{"formula": "aqueous [V(C2H4O2)(OH)(H2O)4]²⁺", "case": "octahedral, triplet, ligand bound by 1 carboxyl O, protonated at carboxyl O; ligand, in any protonation state: acetate", "xc": "ωB97M-V/SMD//B3LYP-D4 with no outer waters", "intrinsic atomic orbital (IAO) charge of the V atom [e]": 1.51, "ligand IAO charge, acetate [e]": 0.10, "average IAO charge per water ligand [e]": 0.19, "OH ligand charge (IAO) [e]": -0.39, "intrinsic atomic orbital (IAO) charge of the most positive hydrogen [e]": 0.449, "V atomic spin density": 1.99}